Computed values

According to r2SCAN+rVV10, a free-standing (101) slab of polar orthorhombic (Pca21) Hf<sub>0.5</sub>Zr<sub>0.5</sub>O<sub>2</sub> with 8 cation layers (polar axis c, Hf and Zr in alternate planes, with 3 × (O replaced by 2 F) on each face per 37 Å² cell) (remark: not checked against measurements; includes the effect of the field from its faces' net charge) has a half the slab's total excess 2D stress along the 5.04 Å lattice vector (tensile positive) of -0.75 N/m, a half the slab's total excess 2D stress perpendicular to the 5.04 Å lattice vector (tensile positive) of -2.17 N/m and an unsigned excess shear stress τ per film face along the cell's 5.04 Å side of 1.86 N/m. According to r2SCAN+rVV10, a free-standing (001) film of 4 cation layers cut from tetragonal (P42/nmc) HfO2 (indexed on a 3.6 × 3.6 × 5.2 Å cell, with 2 × (O replaced by 2 F) on each face per 25 Å² cell) (remark: not checked against measurements; the film left that phase as it relaxed, and what it became depends on the search) has a half the slab's total excess 2D stress along the 5.04 Å lattice vector (tensile positive) of -1.40 N/m, a half the slab's total excess 2D stress perpendicular to the 5.04 Å lattice vector (tensile positive) of 1.81 N/m and an unsigned excess shear stress τ per film face along the cell's 5.04 Å side of 0.02 N/m.